reaction Ni(acac)2(g) + SiH(CH3)3(g) → Ni(s) + SiH3OC(CH3)(CHC(CH3)(O))(g) + 7/2 C2H4(g) + CO2(g), acac: acetylacetonate | ωB97M-V with measured sublimation enthalpies (remark: this method missed its lab check) | reaction enthalpy ΔH at T = 298 K: 3.01 eV